Calculated properties

Crystal, Symmetry, System, Theory, Remark, Result
gaseous Mo(OH), -, name: hydroxomolybdenum, ωB97X-D3(BJ), -, molybdenum–oxygen distance 1.924 Å
alpha-Al2O3, "R-3c, rhombohedral", "substitutional Fe impurity at the Al site (FeAl), charge 0, spin 5/2, about C3 symmetry, nucleus: Fe with 6 O at 1.92 to 2.07 Å, part of the defect and with the most spin", r2SCAN on HSE06 geometries, "transition-metal guests' couplings missed their lab check; the orbital term is left out, and may be large", ⁵⁷Fe Fermi contact coupling -16.3 MHz; anisotropic ⁵⁷Fe hyperfine coupling constant b (A∥ = a + 2b) -0.12 MHz
amorphous Ta2O5 with 4.7×10¹⁴ OH/cm², -, "reaction O-H* + Hf(NEtMe)4 → O-Hf(NEtMe)3* + HNEtMe (Hf(NEtMe)4 = tetrakis(ethylmethylamido)hafnium), surface cell area 1.27 nm², p = 10 Pa", transition-state theory on rev-vdW-DF2//r2SCAN+rVV10, not checked against measurements; an upper limit; one patch of a glass that a learned potential made; the slab has a lower form, "Ea for desorption of the gaseous product (Arrhenius, 250 °C) 0.79 eV; decadic logarithm of the rate constant for release of the gaseous product from the surface in s⁻¹ at 250 °C 10.7"
diamond cubic Si, Fd-3m, "vacancy of Si next to interstitial O, net spin 1 μB at charge +1 and 0 μB at charge 0", HISS, a lower electronic state was found; such values missed their lab check, "relaxation energy in charge state 0, from the equilibrium geometry of charge state +1 0.36 eV"
the gas-phase reaction [HfF4]2 → 2 HfF4, -, -, a collision-limit estimate on PBE0-D3(BJ), not checked against measurements, "maximum possible log10 k∞ at 200 °C, k∞ in s⁻¹ 7.9; maximum possible log10 k∞ at 300 °C, k∞ in s⁻¹ 9.6; maximum possible log10 k∞ at 400 °C, k∞ in s⁻¹ 10.8"
"amorphous mixed oxide of indium, gallium and zinc in the atomic proportions 3:2:1", -, "In atom (bonded to 5 O; 2.93 Å from the defect) at interstitial H (charge -1; as a hydroxyl; nearest metals In at 2.6 Å, In at 2.7 Å, In at 2.9 Å, In at 2.9 Å and Ga at 3.2 Å)", LAK on r2SCAN geometries, "such values missed their lab check, which had only other elements; a learned potential made the glass; it may ionize in a larger cell; metals trap two of the electrons, and in HSE06 such forms are almost never as stable as charge +1; the sign means little, as η is near 1", C_Q(¹¹⁵In) -190 MHz
CoCl2(10-14), -, "reaction Co* + 2 Cl* + 2 HBr(g) → Co vacancy + CoBr2(g) + 2 HCl(g) at a top Co atom (originally bonded to 5 Cl), cell area 1.49 nm²", r2SCAN+rVV10, this method missed its lab check on which materials etch, "overall reaction energy, normalised to the number of atoms removed 2.58 eV"
α-quartz GeO2, -, "substitutional Al impurity at the Ge site (AlGe), most stable configuration of each charge state", HSEsol, not checked against measurements, E(−1/0) - E_VBM 1.43 eV; pressure coefficient of the energy separation from the VBM up to the (0/-1) level 8 meV/GPa; pressure coefficient of EC − ε(0/-1) 36 meV/GPa
monoclinic HfO2, "P2_1/c, monoclinic", "substitutional W impurity at the Hf site (WHf), charge 0, spin 1, about C1 symmetry, nucleus: Hf with 7 O at 2.04 to 2.25 Å, 3.41 Å from the atom with the most spin, mean of 2 alike", HSE06, hardly checked against measurements for such a metal; the isotropic part lacks core polarization, A_iso(¹⁷⁷Hf) 8.44 MHz; ¹⁷⁷Hf dipolar HFC A_dip (A∥ = A_iso + 2A_dip) 0.28 MHz
h-BN, -, "substitutional Ir impurity at the B site (IrB), atoms exchanged with reservoirs of the pure elements", HSE06, a hybrid suits this metal reservoir poorly; not checked against measurements, defect formation energy at the valence band maximum (q = -2) 16.59 eV; defect formation energy at the valence band maximum (q = -3) 21.79 eV
the gas-phase dissociation AuCl2 → AuCl + Cl, -, -, PBE0-D3(BJ)//ωB97X-D3(BJ), not checked against measurements, D_0 2.65 eV
N vacancy close to the Si(001)/Si3N4 interface, -, "located in Si, interface 1 at a distance of 0.1 Å", r2SCAN, one site in one model; shallow levels aren't counted, stable charge state q for EF = EV (Si) 1 e; charge state of lowest formation energy at the Si conduction band minimum -1 e
"Re single atom + V_S(top) + V_S(bottom), nearest pair, in free-standing 1T-SnS2 monolayer", -, "adatom at its adsorption site, supercell with 46 sheet atoms", r2SCAN+rVV10, -, "HOMO level, with the atom-side vacuum level as zero -6.05 eV; LUMO energy relative to the vacuum level on the atom's side -5.29 eV"
"indium-doped Ga0.75Sc0.25N, hexagonal BN-like polymorph with planarity enforced, 12.5% cation-site doping", -, "zero external stress, random alloy modelled by one Ga30Sc12In6N48 SQS", PBEsol, not checked against measurements, unit-cell parameter a 3.465 Å; unit-cell edge c 4.625 Å
tetragonal (P42/nmc) ZrO2 with Li on 6.25% of the cation sites and compensating vacancies on 4.69% of the O sites, -, "stress-free, one quasi-random Zr30Li2O61 cell", r2SCAN+rVV10, not checked against measurements, polycrystalline bulk modulus in the Hill approximation 128 GPa; G_VRH 43 GPa
AB-type thermal TiSi2 ALD with TiI4 (A) and SiH3Cl (B) on Si-terminated C49-TiSi2(021) (lattice constants a < c < b), -, "doses: 10 Pa for 2 s then 100 Pa for 10 s, with 5 s purges", a mean-field microkinetic model on optB88-vdW//rev-vdW-DF2 (worse than guessing on published processes), "this model missed its lab check; some by-products' volatility is assumed; no growth of TiSi2; that may be false, as this functional puts deposition too far uphill; not yet steady", "net GPC (Si, 100 °C) 0.00 atoms/nm²; net GPC (Ti, 100 °C) 0.00 atoms/nm²"
gaseous CH2FCN, -, name: fluoroacetonitrile, PBE0-D3(BJ)//ωB97X-D3(BJ), -, vertical IE 12.55 eV; adiabatic ionization energy (AIE) 12.14 eV
reaction cyclo[C(CC)CCCHCHCH]* → cyclo[C(C)CCCHCHCH]* + C* on Ru(10-15), -, -, harmonic transition-state theory on RPBE//rev-vdW-DF2, -, log10 k_fwd (s⁻¹) at 200 °C -2.5; log10 k_fwd (s⁻¹) at 300 °C 0.2; log10 k_fwd (s⁻¹) at 400 °C 2.2; log10 of the backward rate constant in site⁻¹ s⁻¹ at 300 °C and unit coverages -0.9
gas-phase reaction Hf(MeCp)2Me(OMe) → Hf(MeCp)2HMe + HCHO, -, -, transition-state theory on ωB97M-V//PBE0-D3(BJ), not checked against measurements, lg(k∞/s⁻¹) at T = 200 °C -13.9; lg(k∞/s⁻¹) at T = 300 °C -9.3; lg(k∞/s⁻¹) at T = 400 °C -5.9
"amorphous mixed oxide of indium, gallium and zinc in the atomic proportions 5:1:6", -, "O atom (bonded to 3 In and 1 Zn; to 2 In and 1 Zn without the defect; 3.42 Å from the defect) at an O vacancy holding one H (charge -1; as H on metal; the missing O was bonded to 2 In and 2 Zn; nearest metals Zn at 2.0 Å, Zn at 2.1 Å, In at 2.1 Å, In at 2.3 Å and In at 3.7 Å)", r2SCAN, "not checked against measurements; a learned potential made the glass; metals trap two of the electrons, and in HSE06 such forms are almost never as stable as charge +1; includes a lasting rearrangement of the glass; without the cell's charged background, about 0.2 eV higher per unit of positive charge; with the core hole its sign may differ", "O 1s binding energy shift in the initial-state approximation, relative to the O mean in the pristine film 0.15 eV; initial-state contribution to the O 1s binding energy shift, referenced to the same atom with no defect present 0.42 eV"
α-cristobalite SiO2(101) surface with 4.9 single silanol groups per nm², -, "band of the antisymmetric Hf-Cl stretch of Cl bonded to Hf (one mode per cell) at the reacting site before the step O-HfCl3* + H2S → O-HfCl2(SH)* + HCl (earlier: HfCl4 binds at O-H and loses Cl as HCl), simulation cell of 1.6 nm²", r2SCAN+rVV10, "not checked against measurements; less sure, as it couples to atoms that were held", out-of-plane IR intensity per cell 5.5 km/mol
diamond-cubic Ge, Fd-3m, "interstitial Zn, in its lowest form at each charge", DD-r2SCAN, -, "one third of the trace of the isotropic elastic dipole tensor, Tr(P)/3, in the +1 charge state with the Fermi energy at the valence-band edge (positive if the defect expands the lattice) 8.0 eV"
LuRh3B2, P6/mmm, "averaged over orientations, single crystal with fully diffuse surfaces", r2SCAN+SOC + a Boltzmann size-effect model, not checked against measurements; its bulk resistivity comes from a calculation that missed its lab check, resistivity of a 5 nm wide square wire at 295 K 127 micro-ohm cm; resistivity of a 10 nm wide square wire at 295 K 96.1 micro-ohm cm; resistivity of a 20 nm wide square wire at 295 K 80.6 micro-ohm cm; resistivity of a 50 nm wide square wire at 295 K 71.8 micro-ohm cm
"p(2×2)-O/Ir(111) (0.25 ML, fcc hollow)", -, "Si atom (bonded to 3 H and N; one of 3 alike) of intact adsorbed trisilylamine, adsorbed at an areal density of 0.98/nm²", r2SCAN ΔSCF on r2SCAN+rVV10 geometries, "its lab check passed, but had no case like this; at best metastable, as a reacted form is lower", "EB(Si 2p3/2) (EF = 0, calibrated to one experimental line) 100.56 eV"